- intermetallic YZnGa5 (P4/mmm, no. 123), neutral Ga vacancy (11-fold site), 28 atoms/cell: r2SCAN average displacement of first-nearest-neighbor atoms away from the defect site -0.060 Å, largest host-atom relaxation distance 0.161 Å
- Ti4O5 (titanium oxide) (I4/m, no. 87), S substituting for O (5-fold site), 1 out of 20: SG4 D(E) averaged from about 0.4 eV below to about 0.4 eV above EF 0.479 states/eV per atom